hexagonal MoP (P6̄m2, No. 187), V_Mo–C complex, 3 P and 1 Mo around the carbon atom by DFT (r2SCAN) (remark: not checked against measurements) -> Eb of interstitial C to the vacancy (no ZPE, Eb > 0 for attraction) 1.76 eV, E_bind(C_i–vacancy) incl. ZPE (attraction positive) 1.72 eV